| formula | case | method | remark | largest cell-angle deviation Δθ_max from 90° [°] |
|---|---|---|---|---|
| 8-formula-unit CaTiO3 perovskite supercell with 4 Sr substituted for Ca and 4 Zr for Ti | P1, one SQS, σij = 0, pseudocubic frame with a ≤ b ≤ c | GGA-PBEsol | not checked against measurements; the perovskite cell's tilts and polarity may come from its cation order | 0.2 |